formula & case & functional & remark & result \\
\hline
clean copper (111) surface & reaction C4H4N* + H2O → pyrrole + OH* at a full inhibitor layer of pyrrole (bound by pyrrole → C4H4N* + ½ H2; 4.0 per nm²), surface cell area 1.48 nm² & r2SCAN+rVV10 & this method missed its lab check on layers' densities and losses & saddle-point energy relative to the isolated reactants -0.22 eV; ΔE_rxn (separated reactants → adsorbed products) -0.46 eV; reaction energy between isolated reactants and isolated products, surface annealed 0.47 eV \\
amorphous Si3N4 with 4.3 NH2 and 4.3 NH per nm², carrying the product of N-H* + Ru(EtCp)2 → N-Ru(EtCp)* + EtCpH & reaction Ru(EtCp)* + H2 → RuH(EtCp)* + H* (with that H on an atom that held the fragment), 1.16 nm² cell & r2SCAN+rVV10 & not checked against measurements; its edge-sharing tetrahedra may be unusually reactive; one patch of a glass that a learned potential made; the precursor's own reaction is doubtful; the reference surface relaxed to a lower form; the slab has a lower form & saddle-point energy relative to the isolated reactants 0.26 eV; ΔE_rxn (separated reactants → adsorbed products) -0.49 eV \\
OH-terminated amorphous SiO2 (4.1 OH nm⁻²) & reaction O-H* + AlMe2(OiPr) → O-AlMe(OiPr)* + CH4 (AlMe2(OiPr) = isopropoxodimethylaluminium) at a full inhibitor layer of bis(dimethylamino)dimethylsilane (bound by SiMe2(NMe2)2 + H* → SiC4H12N* + C2H7N; 2.1 per nm²), less one molecule per cell,, surface cell area 1.45 nm² & HSE06-D3(BJ)//r2SCAN+rVV10 & not checked against measurements; one patch of a glass that a learned potential made; the reference layer relaxed to a lower form; the slab has a lower form & saddle-point energy relative to the isolated reactants -0.44 eV; transition-state energy relative to the adsorbed state 1.16 eV; TS energy on the inhibited surface relative to that on the uninhibited surface, each at its best site 0.68 eV; ΔE_rxn (separated reactants → adsorbed products) -1.86 eV; net reaction energy with reactants and products at infinite separation -1.75 eV \\
amorphous HfO2 with 6.7 OH per nm² & reaction [C5H7O2]* + Hf(MeCp)2Me(OMe) → Me* + [C5H7O2]Hf(MeCp)2(OMe)* (Hf(MeCp)2Me(OMe) = methoxo(methyl)bis(methylcyclopentadienyl)hafnium) at a full inhibitor layer of acetylacetone (enol) (bound by Hacac + OH* → C5H7O2* + H2O; 3.3 per nm²), 1.19 nm² cell & optB88-vdW//r2SCAN+rVV10 & not checked against measurements; an unconfirmed saddle; one patch of a glass that a learned potential made & saddle-point energy relative to the isolated reactants 1.09 eV; transition-state energy relative to the adsorbed state 2.10 eV \\
OH-terminated amorphous Al2O3 (7.2 OH nm⁻²) & reaction O-[C4H12NSi]* + HfCl4 → O-HfCl3* + [C4H12NSi]Cl at a full inhibitor layer of bis(dimethylamino)dimethylsilane (bound by SiMe2(NMe2)2 + H* → SiC4H12N* + C2H7N; 1.8 per nm²), surface cell area 1.11 nm² & ωB97M-V//r2SCAN+rVV10 & not checked against measurements; an unconfirmed saddle; one patch of a glass that a learned potential made; the slab has a lower form & saddle-point energy relative to the isolated reactants 0.34 eV; transition-state energy relative to the adsorbed state 2.09 eV \\
amorphous WO3 slab with a surface OH density of 4.1 per nm², modeling the native oxide on tungsten & reaction O-H* + MoCl5 → O-MoCl4* + HCl at a full inhibitor layer of butylphosphonic acid (bound by BuPO3H2 + OH* → PC4H10O3* + H2O; 1.4 per nm²), less one molecule per cell,, surface cell area 1.46 nm² & optB88-vdW//r2SCAN+rVV10 & not checked against measurements; one patch of a glass that a learned potential made & saddle-point energy relative to the isolated reactants -0.48 eV; transition-state energy relative to the adsorbed state 0.54 eV; TS energy on the inhibited surface relative to that on the uninhibited surface, each at its best site -0.10 eV; ΔE_rxn (separated reactants → adsorbed products) -1.12 eV; net reaction energy with reactants and products at infinite separation -0.73 eV \\
bare TiN(100) & reaction Ru(C6H6)(chd) → Ru(chd)* + C6H6* (and then C6H6 leaves to the gas; Ru(C6H6)(chd) = (benzene)(1,3-cyclohexadiene)ruthenium), 1.16 nm² cell & optB88-vdW//r2SCAN+rVV10 & r2SCAN+rVV10 missed its lab check on barriers; a higher saddle may lie on the way & saddle-point energy relative to the isolated reactants -0.98 eV \\
clean ruthenium (0001) surface & reaction [C3H8N]* + HfCp(NMe2)3 → NMe2* + [C3H8N]Hf(C5H5)(NMe2)2* (HfCp(NMe2)3 = (cyclopentadienyl)tris(dimethylamido)hafnium) at a full inhibitor layer of trimethylamine (bound by NMe3 → C3H8N* + ½ H2; 3.2 per nm²), surface cell area 1.57 nm² & rev-vdW-DF2//r2SCAN+rVV10 & not checked against measurements; an unconfirmed saddle & saddle-point energy relative to the isolated reactants 1.85 eV; transition-state energy relative to the adsorbed state 2.56 eV \\
methylated silica glass (SiCOH) with equal numbers of methyl groups and Si atoms (simulation cell Si22C22O33H66) & reaction Si-O + HBr → Si-Br + H-O of one molecule with one Si-O bond, for one representative 1.63 Å Si–O bond, attacked Si coordinated by 3 O and 1 C, leaving O by 2 Si, Si–O–Si angle 133° & rev-vdW-DF2 on r2SCAN+rVV10 geometries & barely checked against measurements; the glass is a bond-switching model; probably about 0.2 eV too low, to judge by coupled cluster on molecules & transition-state energy relative to the gas-phase molecule and pristine glass 1.17 eV; barrier height from the molecule's lowest-energy configuration adjacent to the bond 1.10 eV \\
phosphosilicate glass with one P to eight Si (modelled as Si32P4O74) & reaction P=O + HF → P(F)-OH of one molecule with one P=O bond, at one 1.46 Å bond picked as typical, with the attacked P bonded to 4 O, and the double bond's O to 1 P & r2SCAN on r2SCAN+rVV10 geometries & barely checked against measurements; the glass is a bond-switching model; probably about 0.2 eV too low, to judge by coupled cluster on molecules & transition-state energy relative to the gas-phase molecule and pristine glass 0.68 eV; barrier height from the molecule's lowest-energy configuration adjacent to the bond 1.17 eV \\
a-SiCN:H (39 at.% H, Si36N22C28H54) & reaction Si-C + H2 → Si-H + H-C of one molecule with one Si-C bond, at a representative 1.89 Å Si–C bond, with the attacked Si coordinated by 1 N and 3 C, and the leaving C by 4 Si at 89°, 104° and 132° to that bond & rev-vdW-DF2 on r2SCAN+rVV10 geometries & barely checked against measurements; the glass is a bond-switching model; probably about 0.2 eV too low, to judge by coupled cluster on molecules & transition-state energy relative to the gas-phase molecule and pristine glass 3.16 eV; barrier height from the molecule's lowest-energy configuration adjacent to the bond 3.05 eV \\
carbon-doped oxide (SiCOH) with one CH3 for every three Si (amorphous Si30C10O55H30 model) & reaction Si-O + H2O → Si-OH + H-O of one molecule with one Si-O bond, mean from a sample of 3 typical bonds & r2SCAN on r2SCAN+rVV10 geometries & barely checked against measurements; the glass is a bond-switching model; probably about 0.2 eV too low, to judge by coupled cluster on molecules; at some sites a higher saddle may lie on the way & transition-state energy relative to the gas-phase molecule and pristine glass 1.57 eV; barrier height from the molecule's lowest-energy configuration adjacent to the bond 1.83 eV \\